First-principles data

* ordered Mg0.6Cd0.4O in P2_1/m, No. 11: r²SCAN ΔHf -2.23 eV per atom